Calculated properties

rhombohedral RbSmO₂ (0001) grown on hexagonal ZnO (0001)A, fit 2 by r2SCAN+rVV10 with HSE06 band edges (remark: 4f levels left out) → valence band step from ZnO to RbSmO₂ 1.66 eV, conduction band step from ZnO to RbSmO₂ 4.02 eV
AlTaO4 (space group C2/m) by r2SCAN → enthalpy of formation -3.2 eV per atom
InOCl/WS₂ heterobilayer by r2SCAN+rVV10 → interlayer binding energy per unit area 12.0 meV/Å^2, d_int 3.35 angstrom, interfacial dipole -0.0136 eV
Co (0001)/rhombohedral oxyfluoride-structured YOF (0001) by r2SCAN+rVV10 → metal–substrate distance 2.32 angstrom
tetragonal CuGaTe₂ (103) with a MAX-phase Ti₂AlN (0001) overlayer by r2SCAN+rVV10 with HSE06 band edges (remark: this method failed a lab check: a barrier's change between two metals on one substrate) → electron Schottky barrier 0.714 eV, hole Schottky barrier 0.485 eV
fcc Au (111) grown on monoclinic Te₂O₅ (001) by r2SCAN+rVV10 (remark: this method failed a lab check: work of separation) → W_sep 0.521 J/m²
Bi on top of InAlP₂ (110) by r2SCAN → interface energy 0.621 J/m²
a-Ti₀.₇La₀.₃O₁.₈₅ gate dielectric on GaN by r2SCAN (remark: a learned potential made the glass) → density ρ of the insulating film 4.50 g/cm3, ε_inf (insulator) 4.58
hexagonal MoSe₂ (0001) grown on tetragonal LaCuOSe (100) by r2SCAN+rVV10 with HSE06 band edges → valence band step from LaCuOSe to MoSe₂ -0.676 eV, conduction band step from LaCuOSe to MoSe₂ -1.90 eV
Fm-3m SrF2(111) on Fd-3m C(110) by r2SCAN+rVV10 with HSE06 band edges → valence band step from C to SrF₂ -3.57 eV, conduction band step from C to SrF₂ 0.192 eV
hexagonal Cr₂AlC (0001) grown on orthorhombic Si₂CN₄ (100) by r2SCAN+rVV10 (remark: this method failed a lab check: work of separation) → W_sep 2.54 J/m²
magnesium metaborate (space group C2/c) by HSE06 → electron complexity factor (HSE06) 1, smallest principal electron effective mass (HSE06) 0.45 m₀, largest principal electron effective mass (HSE06) 0.92 m₀, minimum vertical separation between the two lowest conduction bands near the CBM (HSE06) 0.91 eV, assured HSE06 conduction-band complexity factor 1, assured electron density-of-states effective mass (HSE06) 0.59 m₀
F-43m GaP(100) on P63mc GaN(11-20) by r2SCAN+rVV10 with HSE06 band edges → valence band step from GaN to GaP 0.871 eV, conduction band step from GaN to GaP -0.116 eV
F-43m GaAs(110) on I-42d CdSiAs2(110) by r2SCAN+rVV10 → W_sep 1.55 J/m², shortest distance across the interface 2.40 angstrom, interfacial dipole 0.0839 eV
ordered CdTe₀.₅Se₀.₂₅S₀.₂₅ (space group I4̄2m) by HSE06 → calculated lowest direct bandgap 1.34 eV, calculated SOC-corrected band gap 1.11 eV
R-3m Ca2PI(0001) on Fm-3m Rb2SnCl6(111) by r2SCAN+rVV10 with HSE06 band edges → valence band step from Rb₂SnCl₆ to Ca₂PI 2.56 eV, conduction band step from Rb₂SnCl₆ to Ca₂PI 1.11 eV
B2 PrMg (110) grown on chalcopyrite AgAlTe₂ (101) by r2SCAN+rVV10 (remark: this method failed a lab check: work of separation) → W_sep 1.50 J/m²
orthorhombic NaAlF₄ (010) grown on orthorhombic GdAlO₃ (100) by r2SCAN+rVV10 → W_sep 0.851 J/m², shortest distance across the interface 2.19 angstrom, interfacial dipole -1.61 eV
perovskite Ti₃AlC (110) grown on orthorhombic RuAs₂ (010) by r2SCAN+rVV10 → shortest distance across the interface 2.39 angstrom, interfacial dipole -1.34 eV
orthorhombic InS (101) with a fcc Pb (111) overlayer by r2SCAN+rVV10 with HSE06 band edges (remark: this method failed a lab check: a barrier's change between two metals on one substrate) → electron Schottky barrier 0.613 eV, hole Schottky barrier 1.27 eV
hexagonal CdS (101̄0) grown on hexagonal InN (0001)A by r2SCAN+rVV10 → W_sep 1.11 J/m², shortest distance across the interface 1.69 angstrom
rhombohedral KBrO₃ (112̄0) with a fcc Ag (111) overlayer by r2SCAN+rVV10 with HSE06 band edges (remark: this method failed a lab check: a barrier's change between two metals on one substrate) → electron Schottky barrier 1.27 eV, hole Schottky barrier 3.51 eV
rhombohedral Ge₄As₂Te₇ (0001) grown on orthorhombic FeSe₂ (001), fit 2 by r2SCAN+rVV10 → W_sep 0.633 J/m², shortest distance across the interface 2.55 angstrom, interfacial dipole -0.456 eV
orthorhombic antiperovskite Ba₃GeO (010) with a cubic HfC (100) overlayer by r2SCAN+rVV10 with HSE06 band edges (remark: this method failed a lab check: a barrier's change between two metals on one substrate) → electron Schottky barrier 0.658 eV, hole Schottky barrier -0.0780 eV